Computed values

Crystal; Symmetry; System; Method; Ionization energy [eV]
K2In2Te3; C2/m; (131) facet; r²SCAN+rVV10; 4.55
YCrO3; Pnma; (121) surface; DFT (r2SCAN); 5.00
silicon monoselenide (SiSe); P21/c; (100) facet; r²SCAN+rVV10; 4.88
Rb2CdO2; Pbcn; (100) surface; DFT (r2SCAN); 2.70
lead hafnate (PbHfO3); R-3; (0001) facet; r²SCAN+rVV10; 5.03
GaSbS3; Cmc21; (010) surface; r²SCAN+rVV10; 5.92
tetragonal thallium indium ditelluride; I4/mcm; (110) facet; DFT (r2SCAN); 4.65
KNaMg2Si4O10F2; C2/m; (001) surface; DFT (PBEsol); 5.99
La7Nb3W4O30; P-1; (001) facet; DFT (r2SCAN); 7.19
Ag2CdSnSe2S2; C2; (100) surface; r²SCAN+rVV10; 5.44
Ca4ZnSe5; R3m; (11-20) facet; DFT (r2SCAN); 4.93
In3AsTe6; P-1; (001) facet; r²SCAN+rVV10; 5.30
RhSbTe; P213; (100) facet; DFT (r2SCAN); 4.87
hexagonal perovskite barium nickelate; -; (10-10) facet, no spin; r²SCAN+U; 4.20
Ge3P4; P-43m; (100) facet; DFT (r2SCAN); 5.20
beta-B2O3; Cmc21; (010) surface; DFT (r2SCAN); 8.26
TiV2O4; Fd-3m; (310) facet; r²SCAN+U; 3.73
monoclinic lanthanum oxyorthosilicate; -; (10-1) facet; DFT (r2SCAN); 6.00
Al2Si4O10(O2); P-1; (001) facet; r²SCAN+rVV10; 7.50
In3PTe3; R3m; (11-20) facet; r²SCAN+rVV10; 5.71
ZrGeO3; R-3; (0001) facet; r²SCAN+rVV10; 5.87
walstromite (BaCa2Si3O9); -; (001) facet; DFT (r2SCAN); 5.87
BeSiP2; I-42d; (110) facet; r²SCAN+rVV10; 5.85
andalusite (Al2SiO5); -; (110) facet; DFT (r2SCAN); 7.75